Relaxed structures from a DFT study of interstitial H in amorphous In-Ga-Zn oxide (In:Ga:Zn = 2:1:1)

They can include metastable forms and reference structures, such as a clean host or a free molecule. Learned potentials proposed many of the starting structures, and made any amorphous part.

A periodic cell (Ga18HIn36O99Zn18, charge +1), relaxed in r2SCAN:
172
Lattice="13.0742 0 0 0 13.0742 0 0 0 13.0742" pbc="T T T"
Zn 1.47 5.041 0.135
O 0.934 3.095 0.164
O 8.466 6.104 0.231
In 3.45 9.437 0.163
O 9.481 9.884 0.55
O 3.003 0.459 0.616
In 6.183 1.863 0.573
O 11.026 1.773 0.706
Zn 7.645 4.431 0.667
O 0.128 6.429 0.707
O 8.178 2.492 0.772
O 5.731 7.486 0.78
Ga 10.774 8.651 0.763
Zn 2.738 2.501 0.873
O 2.859 7.586 0.894
O 12.807 12.336 0.988
Zn 1.661 12.21 1.069
In 4.313 6.034 1.344
O 2.84 4.53 1.416
O 12.482 9.222 1.392
O 6.914 11.021 1.553
In 12.516 2.887 1.684
O 6.03 4.554 1.745
Zn 1.174 7.808 1.739
O 10.167 12.485 1.677
O 11.253 4.561 1.906
Zn 8.621 6.93 2
O 4.103 10.306 1.956
Zn 8.799 11.079 1.994
In 9.339 1.291 2.117
Ga 11.911 6.223 2.066
In 5.902 9.164 2.076
O 10.525 7.475 2.171
O 5.497 1.284 2.376
In 3.729 0.26 2.782
O 2.482 1.98 2.821
O 7.63 8.365 2.833
O 2.193 11.941 2.939
In 11.861 12.456 2.89
O 0.581 3.772 3.26
O 8.46 5.439 3.321
O 12.64 1.305 3.366
Zn 10.021 4.351 3.394
O 1.61 8.806 3.397
O 8.1 0.26 3.467
In 2.707 4.104 3.473
O 12.913 6.936 3.476
Ga 3.247 9.716 3.499
Ga 6.098 4.793 3.556
O 4.236 5.53 3.568
In 12.405 9.056 3.611
O 9.981 2.477 3.656
O 4.671 8.538 3.818
O 9.329 10.568 3.792
O 12.862 11.094 4.009
In 6.496 1.31 4.249
Ga 1.208 1.868 4.313
Ga 8.165 9.264 4.314
O 4.694 0.191 4.717
O 6.37 3.34 4.68
Zn 1.427 7.252 4.717
Ga 1.502 11.718 4.742
Ga 12.987 4.548 4.799
O 6.395 6.133 4.837
O 11.21 4.84 4.952
Ga 8.203 6.224 4.98
In 11.223 1.727 5.109
O 3.1 10.693 5.085
In 8.739 12.106 5.136
O 10.828 12.757 5.052
O 2.722 2.893 5.238
O 1.512 5.356 5.223
In 4.525 7.006 5.248
O 1.73 0.402 5.317
O 8.814 7.894 5.34
O 6.995 10.316 5.393
O 11.643 9.144 5.525
Zn 5.592 11.824 5.625
O 13.004 2.793 5.706
O 7.126 0.131 6.027
Zn 3.562 1.231 6.006
O 2.65 7.779 6.074
In 11.71 11.162 6.211
O 8.363 5.029 6.376
O 0.688 11.205 6.446
Zn 2.82 4.414 6.471
In 6.324 4.06 6.707
O 4.489 5.337 6.69
O 9.55 10.736 6.721
O 10.163 2.288 6.824
In 10.302 4.442 6.779
In 3.353 9.57 6.846
In 10.127 8.563 6.857
O 5.025 2.322 7.127
O 5.102 8.169 7.143
O 5.093 11.061 7.333
In 6.663 9.544 7.362
O 10.406 6.503 7.476
Zn 6.546 1.052 7.644
H 1.13 6.999 7.685
In 0.223 2.851 7.84
O 3.214 0.324 7.895
In 1.37 12.369 7.974
O 7.663 2.689 8.137
O 0.52 6.362 8.091
O 8.306 8.274 8.088
O 0.065 0.907 8.216
O 2.189 3.599 8.153
O 11.785 4.255 8.193
Zn 8.475 6.243 8.294
Ga 9.306 1.804 8.389
O 6.683 5.376 8.424
In 4.968 6.499 8.484
O 11.606 8.664 8.468
O 2.77 10.624 8.502
Zn 9.416 11.553 8.491
O 11.342 11.817 8.487
Ga 11.843 6.831 8.579
O 8.529 0.146 8.81
Ga 4.286 12.033 8.767
In 3.812 2.217 8.904
O 5.574 0.339 9.243
O 3.131 6.314 9.357
O 6.637 9.885 9.462
In 1.477 5.096 9.552
O 10.576 2.131 9.744
O 9.109 5.019 9.74
In 11.961 0.273 9.812
Ga 8.226 8.991 9.847
O 0.543 11.642 9.784
O 5.053 3.579 9.933
In 7.274 3.874 9.908
In 11.953 10.179 9.852
Ga 11.384 4.007 10.042
O 9.599 10.219 10.007
O 0.192 3.528 10.131
O 11.781 6.065 10.264
In 7.216 0.198 10.544
O 5.347 7.331 10.503
O 2.698 1.742 10.641
In 2.036 10.426 10.585
O 3.778 11.775 10.581
Zn 5.223 9.351 10.661
O 8.267 7.609 11.008
O 0.31 9.082 11.028
O 7.762 2.126 11.086
Ga 3.413 6.91 11.097
O 3.268 8.778 11.169
Zn 0.966 2.261 11.431
O 1.575 6.05 11.468
In 9.755 6.089 11.53
O 12.733 0.877 11.59
O 7.644 11.557 11.622
Ga 4.877 4.061 11.684
In 12.904 7.206 11.747
O 10.047 0.163 11.846
In 3.803 0.421 11.781
O 10.629 4.092 11.762
O 11.671 11.159 11.786
O 6.676 4.659 11.88
In 9.682 2.249 11.978
In 9.61 11.127 11.971
In 6.663 6.826 12.114
O 4.102 5.612 12.255
O 10.961 7.657 12.313
O 5.823 0.125 12.461
O 5.334 10.011 12.478
O 4.477 2.62 12.752
O 1.864 10.753 12.792
Ga 11.644 0.13 12.893
Ga 6.364 11.431 12.946
Zn 13.005 10.422 12.965

A periodic cell (Ga18HIn36O99Zn18, charge +1), relaxed in HSE06:
172
Lattice="13.0742 0 0 0 13.0742 0 0 0 13.0742" pbc="T T T"
Zn 1.473 5.053 0.13
O 0.937 3.1 0.181
O 8.456 6.087 0.224
In 3.452 9.426 0.152
O 9.514 9.921 0.531
O 3.005 0.454 0.608
In 6.174 1.803 0.576
O 11.03 1.813 0.711
Zn 7.613 4.416 0.663
O 0.131 6.452 0.682
Ga 10.773 8.656 0.74
O 8.148 2.466 0.77
O 5.724 7.492 0.755
Zn 2.752 2.511 0.874
O 2.872 7.588 0.9
O 12.804 12.348 0.983
Zn 1.683 12.193 1.065
In 4.316 6.037 1.335
O 2.829 4.559 1.436
O 12.464 9.235 1.398
O 6.915 11.006 1.529
In 12.527 2.904 1.701
Zn 1.188 7.799 1.746
O 10.167 12.526 1.72
O 6.028 4.606 1.772
O 11.304 4.578 1.93
O 4.103 10.266 1.947
Ga 11.918 6.256 2.04
Zn 8.615 6.92 2.005
Zn 8.806 11.08 1.98
In 9.335 1.321 2.128
O 10.513 7.471 2.127
In 5.903 9.154 2.065
O 5.504 1.254 2.384
In 3.726 0.277 2.801
O 2.51 1.997 2.816
O 7.622 8.374 2.832
O 2.222 11.946 2.931
In 11.865 12.48 2.894
O 0.597 3.735 3.301
O 8.499 5.451 3.343
O 12.649 1.31 3.356
Zn 10.063 4.375 3.412
O 12.92 6.977 3.441
O 1.619 8.812 3.398
O 8.113 0.321 3.499
In 2.708 4.113 3.476
Ga 3.259 9.703 3.503
O 10.031 2.493 3.639
Ga 6.059 4.796 3.58
O 4.219 5.536 3.585
In 12.441 9.084 3.601
O 4.686 8.541 3.831
O 9.264 10.592 3.798
O 12.877 11.115 3.981
In 6.485 1.314 4.26
Ga 1.214 1.88 4.294
Ga 8.134 9.268 4.325
O 4.702 0.194 4.728
O 6.351 3.339 4.694
Zn 1.417 7.252 4.723
Ga 1.508 11.73 4.731
Ga 12.998 4.511 4.835
O 6.394 6.136 4.837
O 11.233 4.837 4.983
Ga 8.2 6.223 4.988
In 11.218 1.732 5.116
O 3.078 10.681 5.083
In 8.747 12.129 5.131
O 10.833 12.769 5.053
O 2.717 2.907 5.229
O 1.492 5.363 5.239
O 1.755 0.414 5.275
In 4.53 7.013 5.253
O 8.805 7.898 5.335
O 6.978 10.29 5.431
O 11.63 9.171 5.49
Zn 5.608 11.825 5.646
O 12.996 2.767 5.729
O 7.13 0.125 6.028
Zn 3.553 1.236 6.006
O 2.662 7.789 6.06
In 11.7 11.169 6.202
O 8.361 5.033 6.388
O 0.661 11.266 6.432
Zn 2.816 4.416 6.476
In 6.312 4.056 6.716
O 4.488 5.341 6.684
O 9.573 10.754 6.707
O 10.155 2.297 6.822
In 10.299 4.446 6.787
In 10.125 8.563 6.831
In 3.351 9.569 6.839
O 5.016 2.328 7.147
O 5.088 8.16 7.16
O 5.074 11.048 7.34
In 6.641 9.526 7.377
O 10.405 6.501 7.469
Zn 6.546 1.058 7.647
H 1.111 7.004 7.702
O 3.199 0.324 7.907
In 0.215 2.838 7.856
In 1.365 12.356 7.992
O 7.667 2.687 8.147
O 0.506 6.37 8.109
O 8.303 8.273 8.078
O 2.173 3.596 8.157
O 11.776 4.229 8.2
O 0.096 0.91 8.268
Zn 8.455 6.24 8.285
Ga 9.313 1.804 8.395
O 6.656 5.357 8.418
O 11.581 8.667 8.434
In 4.959 6.489 8.481
O 2.75 10.608 8.485
Zn 9.432 11.554 8.487
O 11.355 11.82 8.505
Ga 11.826 6.842 8.58
O 8.538 0.148 8.812
Ga 4.268 12.028 8.763
In 3.803 2.217 8.913
O 5.577 0.31 9.233
O 3.14 6.282 9.361
In 1.469 5.102 9.545
O 6.634 9.863 9.462
O 10.587 2.118 9.747
In 11.984 0.248 9.835
O 9.06 5.046 9.758
Ga 8.228 8.982 9.838
In 11.97 10.157 9.822
O 0.553 11.627 9.785
In 7.264 3.87 9.91
O 5.062 3.538 9.957
O 9.583 10.219 9.993
O 0.201 3.541 10.141
Ga 11.402 4.003 10.051
O 11.764 6.063 10.255
In 7.208 0.201 10.522
O 5.346 7.301 10.506
In 2.023 10.384 10.572
O 3.733 11.773 10.563
O 2.727 1.755 10.665
Zn 5.225 9.316 10.662
O 0.345 9.003 10.879
O 8.262 7.625 11.026
O 7.782 2.112 11.067
Ga 3.411 6.89 11.095
O 3.271 8.756 11.171
Zn 0.977 2.27 11.437
O 1.565 6.045 11.452
In 9.743 6.089 11.531
O 12.765 0.865 11.595
O 7.676 11.608 11.635
Ga 4.878 4.047 11.697
O 10.602 4.083 11.74
In 12.903 7.209 11.72
O 11.68 11.067 11.74
In 3.781 0.388 11.779
O 10.107 0.159 11.864
In 9.683 2.236 11.95
O 6.666 4.658 11.878
In 9.636 11.133 11.94
In 6.67 6.815 12.111
O 4.08 5.589 12.256
O 10.967 7.644 12.303
O 5.8 0.11 12.441
O 5.316 10.03 12.455
O 4.498 2.632 12.795
O 1.843 10.713 12.789
Ga 11.667 0.206 12.926
Ga 6.373 11.422 12.925
Zn 12.978 10.481 13.015

A periodic cell (Ga18HIn36O99Zn18, charge -1), relaxed in r2SCAN:
172
Lattice="13.0742 0 0 0 13.0742 0 0 0 13.0742" pbc="T T T"
Zn 1.493 5.005 0.044
O 0.918 3.076 0.135
O 8.475 6.061 0.158
In 3.343 9.385 0.226
Zn 7.698 4.37 0.531
O 9.303 9.839 0.502
O 3.022 0.447 0.573
In 6.156 1.904 0.611
O 11.031 1.753 0.683
O 8.188 2.437 0.711
O 0.162 6.42 0.658
Zn 2.713 2.446 0.788
O 5.872 7.372 0.77
Ga 10.65 8.675 0.808
O 2.965 7.45 0.902
Zn 1.684 12.194 1.026
O 12.831 12.346 0.956
O 2.879 4.481 1.312
In 4.424 5.929 1.267
O 12.225 9.364 1.502
O 6.871 11.053 1.548
O 10.2 12.438 1.63
In 12.561 2.869 1.695
O 6.105 4.394 1.665
O 11.257 4.507 1.852
Ga 11.835 6.216 1.877
Zn 8.502 6.899 1.927
Zn 1.397 7.371 1.968
In 5.885 9.159 1.962
O 4.053 10.28 1.971
Zn 8.764 11.094 1.97
In 9.368 1.254 2.062
O 10.417 7.366 2.108
O 5.438 1.338 2.397
In 3.696 0.27 2.796
O 2.424 1.971 2.766
O 7.592 8.35 2.797
In 11.909 12.428 2.85
O 2.145 12.016 2.905
O 1.579 8.94 3.036
O 12.634 1.341 3.273
O 0.672 3.89 3.323
In 2.843 3.981 3.345
Zn 9.995 4.341 3.325
O 8.356 5.379 3.278
O 12.938 6.72 3.348
O 8.092 0.207 3.373
Ga 6.268 4.737 3.481
O 4.352 5.415 3.457
Ga 3.245 9.553 3.521
O 9.883 2.471 3.624
In 12.645 8.999 3.622
O 4.748 8.468 3.697
O 9.27 10.547 3.759
O 12.89 11.113 4.05
In 6.527 1.272 4.218
Ga 8.11 9.242 4.285
Ga 1.151 1.955 4.357
Ga 12.985 5.14 4.483
O 6.435 3.298 4.641
O 4.722 0.165 4.696
Ga 1.553 11.762 4.713
O 11.2 4.835 4.837
O 6.412 6.049 4.872
In 11.184 1.744 5.04
Ga 8.225 6.207 4.964
O 10.827 12.757 4.954
In 4.524 6.933 5.11
O 3.06 10.62 5.058
In 8.755 12.094 5.088
O 1.845 0.452 5.236
O 2.733 2.958 5.185
O 8.857 7.873 5.262
O 6.977 10.27 5.401
O 11.733 9.074 5.49
O 2.692 7.744 5.554
Zn 5.599 11.797 5.602
O 12.967 2.56 5.684
O 1.083 5.371 5.841
O 7.179 0.141 5.982
Zn 3.585 1.244 5.976
In 11.761 11.141 6.092
O 8.424 5.016 6.347
Zn 2.733 4.435 6.439
O 0.706 11.332 6.441
In 6.3 4.058 6.64
O 4.437 5.314 6.636
In 10.392 4.466 6.707
Zn 1.275 7.116 6.693
O 9.648 10.748 6.655
O 10.146 2.304 6.777
In 10.134 8.572 6.806
In 2.988 9.436 6.83
O 5.025 2.3 7.067
O 4.925 8.191 7.127
O 10.431 6.517 7.447
H 1.335 8.733 7.426
In 6.513 9.522 7.371
O 5.234 11.204 7.37
Zn 6.53 1.018 7.619
In 0.232 2.883 7.698
O 3.231 0.348 7.893
O 8.258 8.287 8.009
In 1.387 12.405 8.027
O 7.635 2.682 8.073
O 2.182 3.581 8.15
O 11.778 4.214 8.193
Zn 8.482 6.236 8.215
Ga 9.283 1.815 8.328
O 6.668 5.386 8.334
O 0.481 6.532 8.345
O 0.182 0.99 8.352
In 4.947 6.496 8.418
Zn 9.438 11.567 8.428
O 11.464 8.705 8.514
O 2.847 10.708 8.499
O 11.35 11.865 8.5
Ga 11.809 6.879 8.635
O 8.509 0.145 8.753
Ga 4.307 12.036 8.764
In 3.787 2.222 8.864
O 5.56 0.39 9.273
O 3.155 6.235 9.336
In 1.415 5.115 9.507
O 6.582 9.829 9.478
O 10.541 2.12 9.709
O 9.071 5.041 9.693
In 11.923 0.334 9.781
In 7.279 3.872 9.83
Ga 8.209 8.991 9.777
O 0.552 11.631 9.806
O 5.066 3.563 9.854
In 11.949 10.218 9.857
Ga 11.388 3.992 10.035
O 9.545 10.257 9.963
O 0.171 3.566 10.188
O 11.668 6.077 10.316
In 7.227 0.204 10.528
O 5.334 7.326 10.464
O 2.699 1.745 10.635
In 2.048 10.41 10.574
O 3.83 11.748 10.614
Zn 5.196 9.348 10.718
O 7.78 2.134 11.013
O 8.287 7.627 10.961
O 0.292 9.092 11.013
Ga 3.406 6.882 11.056
O 3.247 8.749 11.207
Zn 0.942 2.228 11.378
O 1.578 6.065 11.443
In 9.768 6.108 11.482
O 12.679 0.873 11.58
Ga 4.882 4.029 11.6
O 7.577 11.533 11.585
In 3.847 0.436 11.743
O 10.577 4.071 11.728
In 12.898 7.226 11.728
O 9.991 0.134 11.833
O 6.679 4.637 11.803
O 11.621 11.125 11.837
In 9.678 2.222 11.949
In 9.55 11.095 11.945
In 6.68 6.801 12.023
O 4.123 5.574 12.189
O 10.964 7.658 12.377
O 5.84 0.148 12.488
O 5.301 9.954 12.566
O 4.486 2.603 12.686
O 1.807 10.709 12.784
Ga 11.607 0.078 12.875
Ga 6.317 11.434 12.935
Zn 12.95 10.381 13.053

A periodic cell (Ga18HIn36O99Zn18, charge -1), relaxed in HSE06:
172
Lattice="13.0742 0 0 0 13.0742 0 0 0 13.0742" pbc="T T T"
Zn 1.502 5.016 0.042
Zn 12.938 10.418 0.016
O 0.925 3.087 0.154
O 8.463 6.045 0.157
In 3.366 9.369 0.198
Zn 7.659 4.354 0.528
O 9.351 9.874 0.485
O 3.011 0.448 0.567
In 6.15 1.817 0.602
O 0.163 6.436 0.646
O 11.034 1.79 0.692
O 8.156 2.408 0.707
O 5.848 7.395 0.743
Zn 2.731 2.459 0.793
Ga 10.66 8.672 0.782
O 2.974 7.453 0.89
Zn 1.708 12.168 1.019
O 12.83 12.344 0.96
O 2.873 4.51 1.335
In 4.425 5.937 1.266
O 12.235 9.336 1.502
O 6.878 11.025 1.522
In 12.574 2.892 1.708
O 6.104 4.468 1.695
O 10.203 12.477 1.665
O 11.284 4.52 1.87
Ga 11.839 6.232 1.861
Zn 8.507 6.883 1.939
Zn 1.392 7.395 1.936
In 5.888 9.146 1.976
O 4.058 10.229 1.951
Zn 8.777 11.089 1.956
In 9.363 1.278 2.069
O 10.414 7.366 2.075
O 5.433 1.323 2.4
In 3.675 0.302 2.834
O 2.44 2.001 2.76
O 7.593 8.352 2.804
O 2.181 11.997 2.892
In 11.915 12.467 2.857
O 1.58 8.915 3.061
O 12.649 1.36 3.264
O 0.675 3.888 3.35
Zn 10.019 4.353 3.344
O 8.382 5.387 3.307
O 12.916 6.726 3.344
O 8.09 0.253 3.384
In 2.837 4.001 3.352
Ga 6.248 4.752 3.506
O 4.338 5.425 3.475
Ga 3.245 9.55 3.515
O 9.918 2.477 3.615
In 12.652 9.002 3.61
O 4.752 8.479 3.718
O 9.224 10.569 3.766
O 12.892 11.123 4.019
In 6.518 1.284 4.22
Ga 8.095 9.244 4.299
Ga 1.155 1.977 4.359
Ga 12.983 5.163 4.479
O 4.739 0.171 4.705
O 6.427 3.305 4.656
Ga 1.552 11.769 4.699
O 11.219 4.809 4.866
O 6.415 6.064 4.873
O 10.829 12.778 4.938
In 11.183 1.76 5.05
Ga 8.226 6.211 4.98
In 4.531 6.934 5.115
O 3.021 10.6 5.055
In 8.767 12.122 5.074
O 1.891 0.46 5.163
O 2.729 2.973 5.18
O 8.861 7.88 5.265
O 6.971 10.246 5.434
O 11.711 9.088 5.452
O 2.722 7.731 5.589
Zn 5.632 11.806 5.622
O 12.976 2.5 5.715
O 1.082 5.394 5.828
O 7.191 0.142 5.973
Zn 3.584 1.251 5.98
In 11.753 11.139 6.035
Zn 2.717 4.443 6.445
O 8.427 5.029 6.365
O 0.66 11.429 6.42
O 4.438 5.31 6.634
O 9.683 10.772 6.642
In 6.282 4.052 6.653
In 10.393 4.475 6.723
Zn 1.244 7.139 6.681
O 10.14 2.317 6.779
In 10.134 8.576 6.8
In 2.976 9.425 6.821
O 5.016 2.301 7.087
O 4.92 8.186 7.163
H 1.248 8.797 7.321
O 10.439 6.519 7.447
In 6.494 9.514 7.387
O 5.227 11.2 7.376
Zn 6.534 1.024 7.619
In 0.223 2.857 7.717
O 3.204 0.35 7.902
O 8.255 8.285 8.005
O 7.639 2.681 8.084
In 1.368 12.396 8.053
O 2.163 3.575 8.153
O 11.775 4.185 8.201
Zn 8.463 6.231 8.211
Ga 9.288 1.815 8.333
O 6.641 5.363 8.332
O 0.471 6.531 8.346
O 0.199 0.993 8.423
In 4.936 6.483 8.415
Zn 9.458 11.568 8.431
O 11.449 8.709 8.496
O 2.833 10.687 8.474
Ga 11.805 6.891 8.639
O 11.353 11.877 8.567
O 8.513 0.148 8.749
Ga 4.282 12.033 8.75
In 3.776 2.222 8.872
O 5.556 0.368 9.257
O 3.163 6.2 9.343
In 1.405 5.123 9.495
O 6.585 9.814 9.479
O 10.546 2.112 9.715
O 9.026 5.061 9.709
In 11.923 0.33 9.827
In 7.268 3.865 9.834
Ga 8.21 8.978 9.773
In 11.973 10.203 9.838
O 0.571 11.606 9.811
O 5.075 3.522 9.88
Ga 11.405 3.993 10.046
O 9.523 10.252 9.955
O 0.178 3.587 10.207
O 11.651 6.073 10.309
In 7.21 0.202 10.497
O 5.336 7.288 10.471
In 2.043 10.37 10.561
O 3.774 11.759 10.585
O 2.729 1.769 10.659
Zn 5.199 9.301 10.701
O 0.328 9.018 10.891
O 7.789 2.112 11.003
O 8.281 7.632 10.978
Ga 3.405 6.855 11.057
O 3.255 8.725 11.192
Zn 0.957 2.244 11.385
O 1.568 6.059 11.43
In 9.754 6.102 11.483
O 12.731 0.857 11.599
Ga 4.883 4.011 11.616
O 7.625 11.597 11.609
In 3.813 0.405 11.743
O 10.552 4.06 11.711
In 12.897 7.222 11.707
O 10.077 0.135 11.837
O 6.67 4.632 11.802
O 11.637 11.027 11.801
In 9.671 2.21 11.927
In 9.588 11.104 11.914
In 6.686 6.789 12.027
O 4.103 5.546 12.194
O 10.973 7.632 12.37
O 5.804 0.116 12.465
O 5.29 9.973 12.52
O 4.509 2.607 12.729
O 1.799 10.665 12.783
Ga 11.64 0.155 12.916
Ga 6.331 11.415 12.912
